{"formula": "pentavanadium octasulfide (V5S8)", "sg": "C2/m, no. 12", "case": "neutral S vacancy (Vac_S), Wyckoff position 4i (0.01, 0, 0.32), S-rich limit", "xc": "r²SCAN", "unrelaxed formation energy E_f [eV]": 3.00, "change in total magnetic moment [μ_B]": 0.0}